HSE06 predicts that C$_4$H$_7$I$_2$NTe$_2$ [Cc] (under uniaxial strain of +3.6% in the [001] direction, other dimensions fixed) has a computed bandgap of 2.8 eV.
HSE03 gives fluorite TiO2 [Fm-3m] (remark: doubtful: it includes the strain energy of another functional's geometry) a relative total energy (Pbcn phase taken as zero) of 289.1 meV per atom.
PBEsol predicts that Cu$_3$Rh$_5$ [Cmmm] has a mean atomic volume of 13 Å³/atom.
MS-B86bl gives Au$_4$Ba$_2$GaGe$_3$ [P$\bar{4}$m2] a near-Fermi-level density of states (DOS, window half-width ≈ 0.2 eV) of 0.458 states/eV per atom.
BEEF-vdW gives Ga$_2$InLa$_3$Rh$_2$ [Amm2] a ΔH$_f$ of -0.7 eV per atom.
LDA gives Fe$_2$Ga$_2$Ir$_2$TiZr [P$\bar{4}$m2] (ordered P$\bar{4}$m2 structure with 100% unlike-atom pairs) a near-Fermi-level density of states (DOS, window half-width ≈ 0.4 eV) of 0.382 states/eV per atom.
PBEsol predicts that NiSiV$_6$ [Pm$\bar{3}$] has a near-Fermi-level density of states (DOS, window half-width ≈ 0.2 eV) of 1.701 states/eV per atom, a spin polarization near the Fermi level of 5.62 % and a largest local spin magnetic moment μ$_{spin}$ of 0.128 μ_B.
SevenNet-l3i5 (machine-learned potential) predicts that FePt$_2$Rh [I$\bar{4}$m2] has a ΔH$_f$ of -0.1 eV per atom.